First-principles data

We ran PBEsol on orthorhombic Al3CuNi2 (Imma) and found that its v_L (polycrystal) is 6.704 km s⁻¹, its transverse sound velocity v_t of the polycrystalline aggregate is 3.755 km s⁻¹ and its Debye temperature from elastic wave velocities is 515.9 K.
When hexagonal ZrPtGe (P-62m) is calculated with HSE06, the near-Fermi-level density of states (DOS, window half-width ≈ 0.2 eV) is 0.302 states/eV per atom.
We ran HSE06 on tetragonal Ba2Mg (I4/mmm) and found that its Debye temperature from elastic wave velocities is 142.0 K.
When rhombohedral Pb3SnSe4 (R-3m) is calculated with GFN1-xTB (tight binding), the V/N is 25.0 A^3/atom.
When AuGeTe4 (C2/m) (+2.4% biaxial strain in the (010) plane) is calculated with PBEsol, the V/N is 26.5 A^3/atom.
When tetragonal AuAgCu (I4mm) is calculated with PET-OMAD-S (machine-learned potential), the bulk modulus B_0 is 139 GPa.
When monoclinic B3PAsSb (Cm) (under uniaxial strain of +0.8% in the [100] direction) is calculated with PBEsol, the calculated bandgap energy is 0.52 eV.
We ran r2SCAN+SOC on trigonal ordered Hg0.25Cd0.75S0.5Te0.5 (P3m1) and found that its heat of formation is -0.54 eV/atom.